Simulation summary

| Formula | Symmetry | System | Method | Remark | Result |
|---|---|---|---|---|---|
| tetragonal Hf$_2$Si$_2$TeSe | P4mm | - | PET-MAD-S 1.6 (machine-learned potential) | - | min. optical phonon freq. at Γ (imag. as negative) 73.90 cm^-1 |
| monoclinic MgZn$_5$CdSe$_7$ | Cm | - | DFT-HSE06 | - | min. optical phonon freq. at Γ (imag. as negative) 35.36 cm^-1 |
| tetragonal Ir$_2$Si | I4/mmm | same cell size and shape as Pt$_2$Si | DFT-r2SCAN | - | min. optical phonon freq. at Γ (imag. as negative) 107.5 cm^-1 |
| triclinic Na$_2$AsPS$_4$ | P1 | +2% strain along [001], no Poisson relaxation | DFT-r2SCAN | - | min. optical phonon freq. at Γ (imag. as negative) 60.77 cm^-1; average high-frequency dielectric constant 4.748; directionally averaged long-wavelength refractive index 2.179 |
| hexagonal FeGa$_2$Al$_6$ | P$\bar{6}$2m | - | DFT-PBEsol | - | min. optical phonon freq. at Γ (imag. as negative) 93.08 cm^-1 |
| Zn2SeTe | R3m | - | PET-MAD-S 1.6 (machine-learned potential) | - | min. optical phonon freq. at Γ (imag. as negative) 40.29 cm^-1 |
| orthorhombic silica | C222$_1$ | +4.5% uniaxial strain parallel to [001] | DFT-PBEsol | doubtful: two programs disagree under PBEsol | min. optical phonon freq. at Γ (imag. as negative) 25.39 cm^-1 |
| tetragonal strontium titanate | - | +2.4% shear deformation between [110] and [001] | DFT-PBEsol | - | min. optical phonon freq. at Γ (imag. as negative) -80.66 cm^-1 |